Computed values

pseudolyonsite (V₂Cu₃O₈) was studied in r²SCAN+rVV10 (remark: not the ground state), where its maximum local spin moment equals 0.678 Bohr magnetons. Zn substituting for Pt in Pt2Al3 [P-3m1] (1 in 18) was studied in optB86b-vdW, where its electronic density of states near the Fermi level (within about 0.4 eV) equals 0.180 states/eV per atom.